First-principles data

Within Boltzmann equation in PET-OMat, on a structure that the potential relaxed and DFT didn't, monoclinic Ba2 O5 U1 (space group No. 15) (temperature: 600) is found to have a directionally averaged lattice contribution to the thermal conductivity at 600 K (MLFF + BTE) of 1.60 W/m-K, a largest eigenvalue of the κl tensor at 600 K (MLIP + BTE) of 1.72 W/m-K, a κL along the lowest-κ direction at 600 K (MLIP, BTE) of 1.50 W/m-K, a ratio of largest to smallest principal lattice thermal conductivity at 600 K from the phonon Boltzmann equation with a machine-learnt potential of 1.14, an isotopically pure mean κL at 600 K (MLIP, BTE) of 1.60 W/m-K and a phonon ⟨Γ/ω⟩ at 600 K (MLIP, BTE) of 8.00 %.
Within Boltzmann equation in PET-MAD, on a structure that the potential relaxed and DFT didn't, monoclinic Be1 O5 Si2 (space group No. 13) (temperature: 600) is found to have a directionally averaged lattice contribution to the thermal conductivity at 600 K (MLFF + BTE) of 3.38 W/m-K, a largest eigenvalue of the κl tensor at 600 K (MLIP + BTE) of 3.84 W/m-K, a κL along the lowest-κ direction at 600 K (MLIP, BTE) of 2.89 W/m-K, a ratio of largest to smallest principal lattice thermal conductivity at 600 K from the phonon Boltzmann equation with a machine-learnt potential of 1.33, an isotopically pure mean κL at 600 K (MLIP, BTE) of 3.39 W/m-K and a phonon ⟨Γ/ω⟩ at 600 K (MLIP, BTE) of 5.15 %.
Within Boltzmann equation in PET-MAD, on a structure that the potential relaxed and DFT didn't, cubic Al2 O12 Si3 Sr3 (space group No. 230) (temperature: 600) is found to have a directionally averaged lattice contribution to the thermal conductivity at 600 K (MLFF + BTE) of 3.80 W/m-K, a largest eigenvalue of the κl tensor at 600 K (MLIP + BTE) of 3.80 W/m-K, a κL along the lowest-κ direction at 600 K (MLIP, BTE) of 3.80 W/m-K, a ratio of largest to smallest principal lattice thermal conductivity at 600 K from the phonon Boltzmann equation with a machine-learnt potential of 1.00, an isotopically pure mean κL at 600 K (MLIP, BTE) of 3.81 W/m-K and a phonon ⟨Γ/ω⟩ at 600 K (MLIP, BTE) of 2.68 %.
Within Boltzmann equation in PET-MAD, on a structure that the potential relaxed and DFT didn't, triclinic Al2 O5 Si1 (space group No. 2) (temperature: 600) is found to have a directionally averaged lattice contribution to the thermal conductivity at 600 K (MLFF + BTE) of 9.80 W/m-K, a largest eigenvalue of the κl tensor at 600 K (MLIP + BTE) of 11.05 W/m-K, a κL along the lowest-κ direction at 600 K (MLIP, BTE) of 8.92 W/m-K, a ratio of largest to smallest principal lattice thermal conductivity at 600 K from the phonon Boltzmann equation with a machine-learnt potential of 1.24, an isotopically pure mean κL at 600 K (MLIP, BTE) of 9.81 W/m-K and a phonon ⟨Γ/ω⟩ at 600 K (MLIP, BTE) of 1.98 %.
tetragonal Ge1 Sn2 (space group No. 96) (temperature: 600) was studied in Boltzmann equation in PET-MAD, on a structure that the potential relaxed and DFT didn't, where its directionally averaged lattice contribution to the thermal conductivity at 600 K (MLFF + BTE) equals 2.43 W/m-K, its largest eigenvalue of the κl tensor at 600 K (MLIP + BTE) equals 2.72 W/m-K, its κL along the lowest-κ direction at 600 K (MLIP, BTE) equals 1.86 W/m-K, its ratio of largest to smallest principal lattice thermal conductivity at 600 K from the phonon Boltzmann equation with a machine-learnt potential equals 1.46, its isotopically pure mean κL at 600 K (MLIP, BTE) equals 2.45 W/m-K and its phonon ⟨Γ/ω⟩ at 600 K (MLIP, BTE) equals 3.20 %.
Ba2CaAl2O6 (space group R-3m) (temperature: 600) was studied in Boltzmann equation in PET-MAD, on a structure that the potential relaxed and DFT didn't, where its directionally averaged lattice contribution to the thermal conductivity at 600 K (MLFF + BTE) equals 1.31 W/m-K, its largest eigenvalue of the κl tensor at 600 K (MLIP + BTE) equals 1.40 W/m-K, its κL along the lowest-κ direction at 600 K (MLIP, BTE) equals 1.13 W/m-K, its ratio of largest to smallest principal lattice thermal conductivity at 600 K from the phonon Boltzmann equation with a machine-learnt potential equals 1.24, its isotopically pure mean κL at 600 K (MLIP, BTE) equals 1.31 W/m-K and its phonon ⟨Γ/ω⟩ at 600 K (MLIP, BTE) equals 7.10 %.
Within Boltzmann equation in PET-MAD, on a structure that the potential relaxed and DFT didn't, orthorhombic Ac1 Al1 Ba1 O4 (space group No. 19) (temperature: 600) is found to have a directionally averaged lattice contribution to the thermal conductivity at 600 K (MLFF + BTE) of 1.21 W/m-K, a largest eigenvalue of the κl tensor at 600 K (MLIP + BTE) of 1.31 W/m-K, a κL along the lowest-κ direction at 600 K (MLIP, BTE) of 1.10 W/m-K, a ratio of largest to smallest principal lattice thermal conductivity at 600 K from the phonon Boltzmann equation with a machine-learnt potential of 1.19, an isotopically pure mean κL at 600 K (MLIP, BTE) of 1.21 W/m-K and a phonon ⟨Γ/ω⟩ at 600 K (MLIP, BTE) of 6.57 %.
Within Boltzmann equation in PET-MAD, on a structure that the potential relaxed and DFT didn't, monazite-type lanthanum vanadate (temperature: 600) is found to have a directionally averaged lattice contribution to the thermal conductivity at 600 K (MLFF + BTE) of 1.35 W/m-K, a largest eigenvalue of the κl tensor at 600 K (MLIP + BTE) of 1.51 W/m-K, a κL along the lowest-κ direction at 600 K (MLIP, BTE) of 1.22 W/m-K, a ratio of largest to smallest principal lattice thermal conductivity at 600 K from the phonon Boltzmann equation with a machine-learnt potential of 1.24, an isotopically pure mean κL at 600 K (MLIP, BTE) of 1.35 W/m-K and a phonon ⟨Γ/ω⟩ at 600 K (MLIP, BTE) of 6.65 %.